non-crystalline In–Ga–Zn oxide with [In]:[Ga]:[Zn] = 5:1:3, O atom (bonded to 2 In and 2 Zn; 3.70 Å from the defect) at an O vacancy (charge +2; the missing O was bonded to 2 In and 2 Zn; nearest metals In at 2.1 Å, Zn at 2.4 Å, In at 2.5 Å, Zn at 2.7 Å and Zn at 2.9 Å) by LAK on r2SCAN geometries (remark: such values missed their lab check; a learned potential made the glass; includes a lasting rearrangement of the glass) → electric quadrupole coupling constant C_Q of the O-17 nucleus 1.46 MHz
a-InGaZnO4 (low density, 5.53 g/cc), O atom (bonded to 1 Ga and 2 Zn; 3.45 Å from the defect) at an O vacancy (charge +2; the missing O was bonded to 1 In, 1 Ga and 2 Zn; nearest metals Zn at 1.5 Å, Ga at 2.3 Å, In at 2.4 Å, Ga at 3.2 Å and Zn at 3.3 Å) by r²SCAN (remark: such values missed their lab check; a learned potential made the glass) → electric quadrupole coupling constant C_Q of the O-17 nucleus 5.38 MHz, asymmetry ηQ of the quadrupole coupling tensor 0.63